Compound  Space group  System  Theory  Remark  Result  lab value
tetragonal ordered AlP0.6Sb0.4  I-4m2  -  DFT-PBEsol  doubtful  me* 0.26 m_e  -
hexagonal Ga1 Ir2 Pb1  P-6m2  (11-20) surface plane, slab thickness = 3.9 Å  optB88-vdW  -  electronic density of states near the Fermi level (within about 0.2 eV) 0.852 states/eV per atom  -
Sb2S3 (antimony trisulfide)  -  ultrathin sheet  DFT (LDA)  -  mean nearest-neighbour distance 2.505 Å; separation of the outermost nuclei along the surface normal 4.936 Å; lattice constant a 3.788 Å; lattice parameter b 10.63 Å; average distance from S to its 3 nearest neighbors 2.668 Å  -
chalcopyrite magnesium germanium arsenide  -  (110) surface plane, slab thickness = 8.4 Å  DFT-r2SCAN  -  E_vac − E_CBM 4.37 eV  -
SbGaSe2Te  C2/m  sheet, 2 layers  DFT (LDA)  -  E_vac − E_CBM 4.87 eV  -
rhombohedral Bi1 Sb1 Se2 Te1  R3m  neutral Sb_Te center, 35-atom supercell, referenced to the pure elements  r2SCAN+D3(BJ)  -  formation energy 1.17 eV  -
trigonal As2 Ga3 In1 Sb2  P3m1  (11-20) surface plane, slab thickness = 8.6 Å  PET-MAD-S 1.6 (machine-learned potential)  -  surface energy σ 0.41 J/m²  -
orthorhombic TiO2 (titanium dioxide)  Pnma  (010) surface plane, slab thickness = 7.5 Å  HSE03  -  computed Eg 4.45 eV  bulk TiO2 (phase not stated): band gap 3.2 eV (bulk)
cubic Li1 Lu2 Pt1  Fm-3m  -  DFT-PBEsol  -  electronic density of states near the Fermi level (within about 0.2 eV) 0.702 states/eV per atom; avg. Fermi velocity vF 3.177 10⁵ m/s  -
Ba3SnO5  I4/mcm  -  MACE-MPA-0+D3(BJ) (machine-learned potential)  -  mean atomic volume 18.7 A^3/atom  -
Cu2Bi2Al2S3Cl8  P63/m  sheet, 2 layers  vdW-DF-C09  -  E_vac − E_CBM 5.05 eV  -
orthorhombic Li4GeO4 (lithium orthogermanate)  Cmcm  -  DFT (LDA)  -  heat of formation -2.27 eV/atom  -
orthorhombic Hf1 O8 Ti1 Zr2  C222  -  DFT-PBEsol  doubtful  directionally averaged hole effective mass (harmonic mean) 2.764 m_e  -
monoclinic Ge2 O8 Ti1 Zr1  P2/m  -  vdW-DF-C09  -  computed Eg 1.14 eV  -
HfZrO4  P21  (001) surface, 5.3 Å film  DFT-PBE  -  mean nearest-neighbour distance 1.988 Å; film thickness (nucleus to nucleus) 4.332 Å; shortest nearest-neighbor distance 1.944 Å  -
monoclinic Ni1 S4 Zn1  P21/c  (010) surface plane, slab thickness = 11.4 Å  DFT (LDA)  -  electronic density of states near the Fermi level (within about 0.2 eV) 0.459 states/eV per atom  -
rhombohedral Ni1 Ru1  R-3m  (11-20) surface plane, slab thickness = 9.2 Å  DFT-PBE  -  work function φ 4.51 eV  -
monoclinic Pt1 Se2 Te2 Ti1  Cm  -  r2SCAN+D3(BJ)  -  average spacing between neighboring layers 6.123 Å  -
orthorhombic HfGeO4 (hafnium germanate)  Cmmm  (100) surface plane, slab thickness = 9.9 Å  HSE06@PBE  -  computed Eg 2.21 eV  -
cubic BaSrTi2O6 (BST50)  Fm-3m  -  DFT-r2SCAN  -  mean atomic volume 12.4 A^3/atom  -
hexagonal Cd1 Sc3  P63/mmc  (0001) surface plane, slab thickness = 7.8 Å  WC  -  electronic density of states near the Fermi level (within about 0.2 eV) 2.030 states/eV per atom  -
trigonal Al5 In1 N6  P31m  Sn_Al center (site 1 of 2), sublattice concentration 1/15  DFT (LDA)  doubtful: it includes the strain energy of another functional's geometry  substitutional energy 4.90 eV  -
MgHf2O5  Cmcm  (001) surface, 5.2 Å film  HSE06@PBE  -  computed Eg 4.84 eV  -
BSb  F-43m  neutral Sb vacancy, 32-atom cell  PBE+D3(BJ)  -  total spin moment per cell 1 μB; largest atomic spin magnetic moment 0.242 μB  -